Computed values

Calculations on an O atom (bonded to 2 Ga and 1 Zn; 2.77 Å from the defect) at interstitial H (charge -1; as a hydroxyl; nearest metals Zn at 2.4 Å, Zn at 2.4 Å, Ga at 2.6 Å, In at 2.7 Å and Ga at 3.0 Å) in amorphous multicomponent oxide with In, Ga and Zn cations in a mole ratio of 1:3:6 with HSE06 on r2SCAN geometries (remark: such values missed their lab check; a learned potential made the glass; metals trap two of the electrons, and in HSE06 such forms are almost never as stable as charge +1; includes a lasting rearrangement of the glass) yield a ¹⁷O QCC (C_Q) of 5.58 MHz. Calculations on N-site O paired with B-site Si in hexagonal BN (at the measured lattice, charge +1, spin 1/2, about Cs symmetry, nucleus: N with 3 B at 1.45 to 1.46 Å, 2.91 Å from the atom with the most spin) with HSE06 yield a ¹⁴N isotropic hyperfine coupling constant of 17.0 MHz, a dipolar hyperfine coupling T of ¹⁴N (A∥ = A_iso + 2T) of 5.15 MHz, a ¹⁴N NQCC of 0.11 MHz, an electric field gradient asymmetry parameter of 0.16, an atomic spin population (Voronoi partitioning) of 0.103 electrons and an integrated s spin density inside the atomic PAW sphere of 0.007 electrons. Calculations on one impact of a neutral 50 eV Ar atom on (2×1)-reconstructed silicon (100) surface with one chlorine atom bonded to each dimer atom (incident at 30° from the normal, on a line that passes 1.19 Å from Cl 1.9 Å above the top and 1.03 Å from Si 1.2 Å below the top, slab at 0 K, depths below the host's highest atom, negative above it) with r2SCAN molecular dynamics (remark: one trajectory, not a mean) yield a kinetic energy (KE) of the substrate atoms at a simulation time of 340 fs of 13.56 eV and a kinetic energy (KE) of the substrate atoms at a simulation time of 466 fs of 11.12 eV. Calculations on the 36 Ga atoms in amorphous Ga-Zn oxide (Ga:Zn = 1:1) (defect-free, quenched sample 3) with r2SCAN with semicore states (remark: such values missed their lab check; a learned potential made the glass) yield an absolute gallium-71 quadrupolar coupling C_Q averaged over all gallium atoms of 18.1 MHz, an average magnitude of C_Q(⁷¹Ga) for the 28 Ga atoms bonded to 4 O of 17.1 MHz and an average magnitude of C_Q(⁷¹Ga) for the 8 Ga atoms bonded to 5 O of 21.4 MHz.